CH₃NH/IrSi(011), Si-terminated, axes b < a < c; RPBE//rev-vdW-DF2 (remark: the same calculation in rev-vdW-DF2 missed its lab check); formation energy taking CH₄(g), NH₃(g) and H₂(g) as reference states 0.54 eV
Ir(CH₂CHCH₂)* on Ir(211); optB88-vdW//rev-vdW-DF2 (remark: the same calculation in rev-vdW-DF2 missed its lab check); formation energy E_f with respect to solid iridium and gaseous CH₄ and H₂ 1.53 eV
Mo(PF₃)₄* on tetragonal MoSi₂(110) (Mo/Si termination); r²SCAN+rVV10//rev-vdW-DF2 (remark: the same calculation in rev-vdW-DF2 missed its lab check); formation energy relative to Mo(s), HF(g), PH₃(g) and H₂(g) -10.53 eV
atomic O adsorbed on Si-terminated NiSi2(111); RPBE//rev-vdW-DF2 (remark: the same calculation in rev-vdW-DF2 missed its lab check); formation energy w.r.t. H₂O(g) + H₂(g) 0.11 eV
adsorbed C2 on Ni–Si-terminated NiSi(010) (lattice constants ordered b < a < c); rev-vdW-DF2 (remark: this method missed its lab check; the surface itself rearranges); formation energy w.r.t. CH₄(g) + H₂(g) 3.64 eV
CHCHCHCCHO* on Cu(111); r²SCAN+rVV10//rev-vdW-DF2 (remark: the same calculation in rev-vdW-DF2 missed its lab check); formation energy taking CH₄(g), H₂O(g) and H₂(g) as reference states 7.79 eV
F on O's site in amorphous In-Zn oxide (In:Zn = 1:3), at an O site originally bonded to Zn at 1.95 Å, Zn at 2.00 Å, Zn at 2.03 Å, In at 2.05 Å, Fermi level at the conduction band minimum, against ½F2 and ½O2; r2SCAN (remark: a learned potential made the glass; not checked against measurements; one site in one model); formation energy in charge state +1 -0.99 eV
oxygen interstitial (O_i) in amorphous In-Ga oxide with In:Ga = 1:5, at a site where it rests at charge 0 as a peroxide ion, with O bonded to Ga at 1.88 Å, In at 2.13 Å, and O bonded to Ga at 1.86 Å, Fermi level at the conduction band minimum, against ½O2; HISS (remark: a learned potential made the glass; not checked against measurements, and a related check on crystals missed; a single hole may be bound too weakly; one site in one model); formation energy in charge state -1 -0.40 eV
substitutional F at the O site in a-InGaZnO with In:Ga:Zn = 2:2:1, at an O site with original bond lengths of 1.88 and 1.93 Å (Ga–O) and 2.13 Å (In–O), EF at the CBM, relative to ½F₂ and ½O₂; HSE06 (remark: a learned potential made the glass; not checked against measurements; one site in one model); formation energy in charge state +1 -0.49 eV; formation energy in charge state -1 0.75 eV
HCOO adsorbed on Ru(0001) precovered with 1.9 (Cp) per nm², 1.59 nm² cell; rev-vdW-DF2 (remark: this method missed its lab check on clean surfaces); formation energy taking H₂O(g), CH₄(g) and H₂(g) as reference states 0.44 eV
O vacancy close to the interface between SiO₂ and the underlying Si₃N₄, interface 2, depth 2.6 Å into a-SiO₂, first shell of 2 Si, Fermi energy at the a-Si₃N₄ VBM, molecular O₂ as reference; r2SCAN (remark: one site in one model; not checked against measurements); defect formation energy in charge state +1 5.19 eV; defect formation energy in charge state 0 4.79 eV
V_Si near the interface of a pseudomorphic Si₀.₅Ge₀.₅ epilayer on Si(001), 0.7 Å into the Si from interface 1, at a site bonded to 1 Ge + 3 Si, Fermi level at the VBM of Si0.5Ge0.5, against Si; HSE06 (remark: one site in one model; the defect moves or rebonds away from this site; not checked against measurements); defect formation energy in charge state -1 3.55 eV; defect formation energy in charge state -2 4.07 eV
SiI₃ adsorbed on Si-terminated t-WSi₂(112); r²SCAN+rVV10//rev-vdW-DF2 (remark: the same calculation in rev-vdW-DF2 missed its lab check); formation energy taking HI(g), SiH₄(g) and H₂(g) as reference states -3.76 eV
OSiO adsorbed on Si-terminated PtSi(011) (axes b < a < c); optB88-vdW//rev-vdW-DF2 (remark: the same calculation in rev-vdW-DF2 missed its lab check); formation energy taking H₂O(g), SiH₄(g) and H₂(g) as reference states -3.27 eV
CH₃O* on Mo(111); rev-vdW-DF2 (remark: this method missed its lab check); formation energy taking CH₄(g), H₂O(g) and H₂(g) as reference states -0.29 eV
CH₂OH on Si/Ti-terminated Ti₅Si₃(0001); rev-vdW-DF2 (remark: this method missed its lab check; the program warned about an electronic state); formation energy taking CH₄(g), H₂O(g) and H₂(g) as reference states -0.32 eV
O vacancy near the interface of SiO₂ deposited on the polar faces of GaN, interface 1 between GaN (Ga face, (0001)) and amorphous SiO₂, 4.4 Å into the SiO₂, 2 Si nearest neighbours, EF at VBM (GaN), with respect to O₂ molecules; HISS (remark: one site in one model; the defect moves or rebonds away from this site; not converged with the cell's size; not checked against measurements); defect formation energy in charge state +2 -2.36 eV
Mo((CH3)3CNH)(NH3) adsorbed on Mo/N-terminated β-Mo2N(001); RPBE//rev-vdW-DF2 (remark: the same calculation in rev-vdW-DF2 missed its lab check); formation energy relative to Mo(s), CH₄(g), NH₃(g) and H₂(g) 3.99 eV
N occupying the oxygen site in underdense a-InGaZnO₄ (ρ = 5.24 g cm⁻³), at an O site with original Ga–O bonds of 1.86 and 1.90 Å and Zn–O bonds of 2.03 and 2.27 Å, EF at the CBM, referenced to ½N₂ and ½O₂; HSE06 (remark: a learned potential made the glass; not checked against measurements, and a related check on crystals missed; one site in one model; includes a lasting rearrangement of the glass); formation energy in charge state +1 6.21 eV
SiH2CH3 adsorbed on Co/Si-terminated CoSi(100); r²SCAN+rVV10//rev-vdW-DF2 (remark: the same calculation in rev-vdW-DF2 missed its lab check; the slab's lower magnetic state isn't used); formation energy taking CH₄(g), SiH₄(g) and H₂(g) as reference states -1.25 eV
+2 charged peroxide defect (self-trapped holes) in amorphous indium gallium zinc oxide (In:Ga:Zn = 10:1:1), in a few-Å radius around an O site at the VB edge (original nearest neighbors Zn 1.87 Å, In 2.05 Å, In 2.32 Å), EF at the CB edge, perfect film as reference; r2SCAN (remark: a learned potential made the glass; not checked against measurements, and a related check on crystals missed; one site in one model); formation energy in charge state +2 1.98 eV
amorphous indium zinc oxide (In:Zn = 1:1) with self-trapped holes forming a peroxide defect of charge +2, on atoms within a few Å of an O site at the top of the valence band, originally bonded to Zn at 2.00 Å, In at 2.09 Å, Zn at 2.09 Å, In at 2.17 Å, Fermi level at the conduction band minimum, against the perfect film; DD-PBE0 (remark: a learned potential made the glass; not checked against measurements, and a related check on crystals missed; one site in one model); formation energy in charge state +2 2.41 eV
Ru(CH₃CH(CH₂)CH₃)Cl(CO)₃(ads) on RuAl(100) (Al termination); r²SCAN+rVV10//rev-vdW-DF2 (remark: the same calculation in rev-vdW-DF2 missed its lab check); ΔEf (vs. Ru(s), CH₄(g), H₂O(g), HCl(g), H₂(g)) 6.38 eV
H atom in an interstitial position near the boundary between monoclinic ZrO₂(001) and amorphous SiO₂, 6.3 Å into the amorphous SiO2 from interface 1, bonded to 1 O at charge +1, bonded to 1 Si at charge -1, Fermi level at the VBM of monoclinic ZrO2, against H2 molecules; r2SCAN (remark: one site in one model; its depth differs with its charge; not checked against measurements); defect formation energy in charge state -1 4.80 eV
interstitial F in amorphous In-Ga oxide (In:Ga = 1:1), at a site where it rests at charge -1 as a fluoride ion, with F bonded to In at 2.21 Å, In at 2.32 Å, In at 2.39 Å, Fermi level at the conduction band minimum, against ½F2; HISS (remark: a learned potential made the glass; not checked against measurements; one site in one model); formation energy in charge state -1 -3.72 eV
CH₃C(CH₂)C(CH₃)CH₃ on the Ru/Si-terminated CsCl-type RuSi(110) surface; optB88-vdW//rev-vdW-DF2 (remark: the same calculation in rev-vdW-DF2 missed its lab check); formation energy w.r.t. CH₄(g) + H₂(g) 4.10 eV
CH₃NHC* on Ni(111); optB88-vdW//rev-vdW-DF2 (remark: the same calculation in rev-vdW-DF2 missed its lab check); formation energy taking CH₄(g), NH₃(g) and H₂(g) as reference states 1.59 eV
one absorbed water molecule (undissociated or split into a hydroxyl pair) in an amorphous oxide with cation ratio In:Ga:Zn = 1:3:6, at a site beside a void where it rests at charge 0 as two hydroxyls, with O bonded to Ga at 1.94 Å, Zn at 1.97 Å, Zn at 2.25 Å, and O bonded to Zn at 1.95 Å, Zn at 1.97 Å, Fermi level at the conduction band minimum, against water vapour; DD-PBE0 (remark: a learned potential made the glass; not checked against measurements, and a related check on crystals missed; without dispersion; one site in one model); formation energy in charge state 0 -0.61 eV
CCO* on W(110); r²SCAN+rVV10//rev-vdW-DF2 (remark: the same calculation in rev-vdW-DF2 missed its lab check); formation energy taking CH₄(g), H₂O(g) and H₂(g) as reference states 1.85 eV
H(ads) on Rh(111) predosed with Si to 9.9 atoms per nm², A = 1.01 nm²; rev-vdW-DF2 (remark: this method missed its lab check on clean surfaces); formation energy with H₂(g) as the reference state -0.48 eV; ΔΔE_ads vs. clean surface (positive = weaker binding) 0.04 eV
substitutional F at the O site in a-InGaZnO with In:Ga:Zn = 2:1:1, original site bonds O–Ga 1.79 Å, O–Zn 1.93 Å, O–In 2.08 Å, EF = E_CBM, chemical potentials from ½F₂ and ½O₂; DD-PBE0 (remark: a learned potential made the glass; not checked against measurements; one site in one model); formation energy in charge state +1 -0.65 eV; formation energy in charge state -1 1.25 eV
SiBr₂N(CH₃)₂ adsorbed on the Si-terminated NbSi₂(101̄2) surface; r²SCAN+rVV10//rev-vdW-DF2 (remark: the same calculation in rev-vdW-DF2 missed its lab check; some starts fell apart, so it may be short-lived); formation energy against CH₄(g), NH₃(g), SiH₄(g), HBr(g) and H₂(g) -1.76 eV